Calculated properties

Within TM, Y4Co2InGa3 [Cm] (+1.5% [010] uniaxial strain) is found to have an average DOS within approximately ±0.2 eV of the Fermi level of 0.914 states/eV per atom.
Within PBEsol, AgAuSrO2 [C2/c] is found to have a volume per atom of 17.3 Å³ per atom.
Within PBEsol, MgZn3O4 [Pm] (+1.5% uniaxial strain along [001]) is found to have a strain energy E_s of 0.923 meV/atom and a uniaxial stress (tension positive) of 1.778 GPa.
Within MACE-MPA-0+D3(BJ) (machine-learned potential), cubic double perovskite Ba2YNbO6 ([111] axis strained by +1%, remaining dimensions unchanged) is found to have a strain energy E_s of 1.038 meV/atom and a uniaxial stress (tension positive) of 2.133 GPa.